Calculated properties

Task: estimate the r²SCAN result for GaAl (Cmcm).
Answer: ρ 4.79 g cm⁻³, E_coh 3.16 eV atom⁻¹ and Fermi-level density of states 0.351 per eV per atom

Q: What does Boltzmann equation in r²SCAN give for LiTm₂PS₂ (R3m) (temperature: 300)?
A: The κl,avg (300 K, phonon BTE, r2SCAN) is 7.23 W/(m K), the lattice thermal conductivity along the least conductive direction at 300 K (r2SCAN) is 2.98 W/(m K), the ratio of the largest to the smallest principal lattice thermal conductivity at 300 K calculated with r2SCAN is 3.1, the mode-averaged phonon linewidth normalized by frequency at 300 K with the r2SCAN meta-GGA is 2.0 % and the Wigner coherence term as a fraction of the total lattice thermal conductivity at 300 K (r2SCAN, Boltzmann transport) is 2 %.